Simulation summary

ordered RbHg$_{0.5}$Zn$_{1.5}$F$_6$ (#11)
functional: r2SCAN
electrons per atom (filled shells, Rb 4p): 6.0
band centre from the Fermi level (filled shells, Rb 4p): -7.74 eV
electrons per atom (filled shells, Hg 5d): 9.7
band centre from the Fermi level (filled shells, Hg 5d): -4.80 eV
electrons per atom (filled shells, Zn 3d): 9.8
band centre from the Fermi level (filled shells, Zn 3d): -3.95 eV

Cs4PuO5 (I4)
functional: r²SCAN+U
electrons per atom (filled shells, Cs 5p): 5.9
band centre from the valence band top (filled shells, Cs 5p): -8.12 eV
electrons per atom (filled shells, Pu 6d): 1.7
band centre from the valence band top (filled shells, Pu 6d): -2.90 eV
electrons per atom (filled shells, Pu 5f): 4.7
band centre from the valence band top (filled shells, Pu 5f): -1.87 eV

TcSO$_6$F (#14)
functional: r²SCAN+rVV10
electrons per atom (filled shells, Tc 4d): 4.2
band centre from the valence band top (filled shells, Tc 4d): -4.04 eV
electrons per atom (filled shells, S 3p): 1.2
band centre from the valence band top (filled shells, S 3p): -6.60 eV
electrons per atom (filled shells, O 2p): 4.6
band centre from the valence band top (filled shells, O 2p): -2.44 eV

U$_2$Co$_3$Si (#194)
functional: r2SCAN
electrons per atom (filled shells, U 6d): 3.1
band centre from the Fermi level (filled shells, U 6d): -3.03 eV
electrons per atom (filled shells, U 5f): 3.0
band centre from the Fermi level (filled shells, U 5f): -1.19 eV
electrons per atom (filled shells, Co 3d): 7.8
band centre from the Fermi level (filled shells, Co 3d): -2.06 eV

orthorhombic Bi2AlY5 (Pnma)
functional: r²SCAN+rVV10
electrons per atom (filled shells, Y 4d): 2.0
band centre from the Fermi level (filled shells, Y 4d): -1.68 eV
electrons per atom (filled shells, Al 3p): 2.6
band centre from the Fermi level (filled shells, Al 3p): -1.34 eV
electrons per atom (filled shells, Bi 6s): 1.6
band centre from the Fermi level (filled shells, Bi 6s): -11.34 eV

Tl$_2$CdF$_8$ (#12)
functional: r2SCAN
electrons per atom (filled shells, F 2p): 5.6
band centre from the valence band top (filled shells, F 2p): -1.71 eV

Cs3RbCd2Cl8 (P-3m1)
functional: r²SCAN+rVV10
electrons per atom (filled shells, Cs 5p): 6.0
band centre from the valence band top (filled shells, Cs 5p): -6.20 eV
electrons per atom (filled shells, Rb 4p): 6.0
band centre from the valence band top (filled shells, Rb 4p): -8.33 eV
electrons per atom (filled shells, Cd 4d): 10
band centre from the valence band top (filled shells, Cd 4d): -6.20 eV

RuIrGa$_2$ (#123)
functional: r2SCAN
electrons per atom (filled shells, Ga 4p): 2.1
band centre from the Fermi level (filled shells, Ga 4p): -4.57 eV